First-principles data

| crystal | symmetry | experiment | functional | result |
|---|---|---|---|---|
| HfTa15O35 | Pm | - | DFT (r2SCAN) | solar absorptance of a flat surface 84 %; LSPR quality factor −ε′/ε″ (λ = 633 nm) 0.00; reflectance R at λ = 633 nm 17 %; luminous transmittance in daylight (10 nm film) 84 %; variation of reflectance R with polarisation at 633 nm 2 points; middle principal plasma frequency normalised by the highest 0.90 |
| cadmium azide | R3̄m | Cd(N3)2 (Pbca): formation enthalpy = 107.8 kcal/mol (298 K) | DFT (r2SCAN) | formation enthalpy 0.59 eV per atom |
| Ir₃Zr₅Sc₂ | P4/mbm | - | DFT (r2SCAN) | computed bandgap energy 0.00 eV |
| BiNb2S4 | R-3m | - | DFT (r2SCAN) | magnetic moment per atom 0.00 μ_B/atom |